Computed values

At the DD-PBE0 on HSE06 geometries level, a magnesium substitutional on gallium paired with a fluorine substitutional on nitrogen in wurtzite GaN (charge 0, spin 1/2, about C1 symmetry, nucleus: Ga with 4 N at 1.94 to 1.95 Å, 3.14 Å from the atom with the most spin) (remark: this charge is never the stable one) shows a ⁶⁹Ga nuclear quadrupole coupling eQV_zz/h of 2.42 MHz and an atomic spin population (Voronoi partitioning) of 0.010 electrons.
According to r2SCAN on HSE06 geometries, a zinc substitutional on gallium paired with an aluminum substitutional on gallium in monoclinic Ga<sub>2</sub>O<sub>3</sub> (charge 0, spin 1/2, on the Ga site with 4 O at a mean 1.84 Å and the Ga site with 6 O at a mean 2.00 Å, about C1 symmetry, nucleus: Ga with 4 O at 1.81 to 1.91 Å, 1.91 Å from the atom with the most spin) has a ⁶⁹Ga nuclear quadrupole coupling eQV_zz/h of 25.5 MHz and an atomic spin population (Voronoi partitioning) of -0.006 electrons.